## Y3SbO6 (I213)
HSE06 results
calculated Eg^dir: 3.53 eV
calculated band gap with SOC: 3.52 eV
theoretical density: 5.33 g cm⁻³
energy above the convex hull of competing phases: 123 meV atom⁻¹